{"formula": "ordered Mg0.5Hg0.25Zn0.25Te", "sg": "#156", "xc": "mBEEF", "strong-absorption onset (α = 10 μm⁻¹) [eV]": 2.474, "R at 589 nm [%]": 24.01, "real part of the complex refractive index at 589 nm": 2.893, "extinction coefficient k at 589 nm": 0.273, "real part of the complex refractive index at 193 nm": 1.677, "extinction coefficient k at 193 nm": 2.255}
{"formula": "CrRh2Te4", "sg": "#12", "case": "-3% biaxial strain in the (100) plane", "xc": "r²SCAN", "magnetic moment [Bohr magnetons per atom]": 0.5}
{"formula": "Nb3Pt2", "sg": "#139", "xc": "PET-MAD-S 1.6 (machine-learned potential)", "lowest zone-center optical phonon frequency (negative if imaginary) [cm^-1]": 90.29}
{"formula": "Ti10Mn8FeNi", "sg": "I4/mmm", "xc": "PBEsol", "mean atomic volume [Å³/atom]": 13}